crystal	system	method	remark	segregation energy from an interstitial site in bulk W (negative if bound) (most stable site) [eV]
H impurity at the Σ9 (221)[11̄0] symmetric tilt grain boundary in body-centered cubic W	solute coverage of one atom per 0.90 nm²	DFT-r2SCAN	this method missed its lab check	-0.96